Computed values

titanium cluster containing 3 atoms, supported on aluminum(111), lowest form found, unreacted with the surface
functional: DFT (PBEsol)
remark: the same calculation in r2SCAN+rVV10 missed its lab check; its magnetic state differs between methods
island binding energy per atom with respect to well-separated adatoms (> 0 if bound): 1.03 eV
ΔE for detaching one adatom to infinite separation on the surface: 1.70 eV
E/atom above the bulk metal: 1.08 eV
mean adsorption energy per atom relative to free atoms (positive = exothermic): 4.74 eV

a-SiO2 with a surface OH coverage of 4.1 per nm², tricarbonyl(cycloheptatriene)molybdenum adsorbed on a full inhibitor layer of trimethoxy(propyl)silane (bound by Si(nPr)(OMe)3 + H* → SiC5H13O2* + CH4O; 2.8 per nm²), 1.45 nm² cell, gas at 10 Pa
functional: transition-state theory on ωB97M-V//r²SCAN+rVV10
remark: not checked against measurements; one patch of a glass that a learned potential made; the slab has a lower form; with estimated vibrations
log10 θeq of the intact molecule at 250 °C, neglecting reactions: -8.6

non-crystalline In2O3, O atom (bonded to 4 In; 3.37 Å from the defect) at an O vacancy holding one H (charge +1; as H on metal; the missing O was bonded to 3 In; nearest metals In at 1.9 Å, In at 2.0 Å, In at 2.9 Å, In at 3.6 Å and In at 3.7 Å)
functional: LAK on r²SCAN geometries
remark: such values missed their lab check; a learned potential made the glass
¹⁷O quadrupole coupling constant (C_Q): -3.08 MHz

F at the (11-21)[1-100] symmetric tilt boundary in hexagonal close-packed Ru, substituting for Ru, 4.77 solute atoms per nm²
functional: r²SCAN + Landauer transport
remark: this method missed its lab check on pure metals' clean boundaries; the solute changed the boundary's structure
change in specific resistance relative to the clean grain boundary: 0.379 fΩ m²
RA product: 0.775 fΩ m²
mean reflection coefficient for electrons: 54.9 %
area-normalized Landauer conductance: 0.7088 ×10¹⁵ S/m²

reaction TaBr5(g) + 9/2 SiH4(g) → TaSi2(s) + 5/2 SiBr2(g) + 9 H2(g)
functional: optB88-vdW//rev-vdW-DF2
remark: this method missed its lab check, putting depositions too far uphill
ZPE-uncorrected reaction energy (electronic energies only): 2.22 eV
ΔG at 200 °C with each gas at 1 bar: -1.58 eV
ΔG at 300 °C with each gas at 1 bar: -2.29 eV
ΔG at 400 °C with each gas at 1 bar: -3.02 eV

Si-substituted wurtzite Al0.75Sc0.25N (cation-site fraction 6.25%) with compensating cation vacancies (cation-site fraction 2.08%), (0001) film at -3% biaxial strain, one quasi-random Al32Sc12Si3N48 cell
functional: r²SCAN+rVV10
density ρ: 3.465 g/cc
effective polar-mode frequency perpendicular to the c-axis: 640 cm-1
effective polar phonon frequency (∥ c): 552 cm-1

clean (110) surface of tungsten, inhibitor layer of trimethylamine (bound by NMe3 → C3H8N* + ½ H2), 1.48 nm² cell
functional: rev-vdW-DF2//r²SCAN+rVV10
remark: r2SCAN+rVV10 missed its lab check on layers' densities and losses; its electronic state is in doubt
ΔE per molecule added, θ = 1.3 → 2 nm⁻²: -0.94 eV
ΔE per molecule added, θ = 2 → 2.7 nm⁻²: -1.02 eV
ΔE per molecule added, θ = 2.7 → 3.4 nm⁻²: -0.17 eV
ΔE per molecule added, θ = 3.4 → 4 nm⁻²: 0.12 eV

the gas-phase ligand exchange GeCl4 + AlI3 → GeCl3I + AlClI2
functional: ωB97X-D3(BJ)
entropy of the singlet transition state relative to the separated reactants at 298 K and 1 bar: -171.7 J/(mol K)
zero-point energy correction to the activation enthalpy from separated reactants (singlet pathway): 1.7 kJ/mol

gas-phase dissociative electron attachment e⁻ + CoCp(N2) → Co(N2)⁻ + Cp
functional: r²SCAN-D4//ωB97X-D3(BJ)
remark: not checked against measurements
thermochemical threshold Eth(0 K): 2.78 eV

gas-phase reaction Nb((CH3)3CN)(N(CH3)2)3 → Nb((CH3)3CN)(CH3NCH2)(N(CH3)2) + HN(CH3)2
functional: CCSD(T)//PBE0-D3(BJ)
remark: not checked against measurements
molar enthalpy of reaction at 298 K: 229.4 kJ/mol

a-InGaZnO (In:Ga:Zn = 3:2:1), O atom (bonded to 2 In, 1 Ga and 1 Zn; 3.03 Å from the defect) at interstitial H (charge -1; as H on metal; nearest metals In at 1.9 Å, In at 2.0 Å, Ga at 2.8 Å, Ga at 3.0 Å and In at 3.5 Å)
functional: r2SCAN meta-GGA
remark: such values missed their lab check; a learned potential made the glass; the structure isn't a minimum in HSE06; usually not the lowest form at this charge
¹⁷O quadrupole coupling constant (C_Q): -3.95 MHz
η (EFG): 0.25

abstraction reaction RhCl3 + H → RhCl2 + HCl in the gas phase
functional: CCSD(T)//ωB97X-D3(BJ)
remark: the same calculation in ωB97M-V missed its lab check on activation energies; a ground state's spin is unsure; its basis overbinds saddles with such heavy atoms, so the barrier is probably too low
enthalpy of activation at 298 K relative to the separated reactants on the quartet path: -175.5 kJ/mol